Simulation summary

## NbGa (Cmmm, orthorhombic)
HSE06 hybrid DFT results
calculated band gap: 0.00 eV